Simulation summary

| crystal | case | functional | remark | hafnium-177 hyperfine interaction tensor eigenvalue closest to zero [MHz] | ¹⁷⁷Hf HFC principal value Aii (second largest in magnitude) [MHz] | hafnium-177 hyperfine interaction tensor eigenvalue farthest from zero [MHz] |
|---|---|---|---|---|---|---|
| baddeleyite-type HfO2 | fluorine atom occupying an oxygen lattice site, charge 0, spin 1/2, on the O site with 3 Hf at a mean 2.08 Å, about C1 symmetry, nucleus: Hf with 7 O at 2.05 to 2.24 Å, 3.38 Å from the atom with the most spin | HSE | hardly checked against measurements for such a metal; the orbital term is left out, and may be large; the isotropic part lacks core polarization | 17.3 | 20.1 | 20.3 |